Crystal	Symmetry	Case	Theory	Result
CsAlTiO4	Imm2	-	r2SCAN	volume per atom 18.4 Å^3/atom
α-MnS	Fm3̄m	double counting: fixed, kelvin: 600	PBEsol+DMFT at 600 K with a fixed double counting	average long-lived magnetic moment of the Mn atoms from DMFT 4.5 Bohr magnetons
HgBF₄	C2	-	r2SCAN	volume per atom 15.2 Å^3/atom
Sr2Cu2CoO2S2	I4/mmm	-	r2SCAN	formation energy from the elements -1.56 eV per atom